Computed values

RPBE run on regular Zn–O bond near the a-SiO₂/a-InGaZnO₄ interface (model 2), 0.1 Å into the amorphous SiO2 from interface 1, total charge 0, reaction: Zn-O + H2O → Zn-OH + H-O (remark: one path at one site in one model; not checked against measurements) finished: energy of the final state with respect to the neutral site plus free H₂O = 0.58 eV
DFT-r2SCAN run on an O vacancy near the interface of orthorhombic Hf0.5Zr0.5O2(100) on amorphous SiO2, 5.0 Å into the amorphous SiO2 from interface 1, total charge 0, reaction: Si-Si + H2O → Si-OH + H-Si (remark: one path at one site in one model; may include a change elsewhere in the stack; the products have a lower arrangement; not checked against measurements) finished: energy of the final state with respect to the neutral site plus free H₂O = -1.66 eV